Computed values

We ran r²SCAN on monoclinic Zr3HfS8 (C2/m) and found that its mean distance from the S site to its 4 nearest neighbours is 2.709 Å.